Simulation summary

Calculations on Er₆CoBr₁₀ (space group P1̄) with r²SCAN+rVV10 yield a number of electrons in occupied 5d states per Er atom of 1.9, an occupied Er 5d band center relative to the valence band maximum of -3.11 eV, a number of electrons in occupied 3d states per Co atom of 7.8, an occupied Co 3d band center relative to the valence band maximum of -1.93 eV, a number of electrons in occupied 4p states per Br atom of 5.3 and an occupied Br 4p band center relative to the valence band maximum of -5.00 eV.